Within PBEsol, substitutional N on the O site (N_O) in InCu3O2 [R-3m] (site fraction 1/8) is found to have a lattice constant a of 5.723 Å, a lattice constant c of 9.662 Å, a mean distance from the doped site to its 3 nearest neighbours of 1.816 Å and a change in volume per atom of -1.406 %.
HfTiSi6O16 [C2] was studied in PBEsol (remark: doubtful), where its volume equals 18 Å³/atom.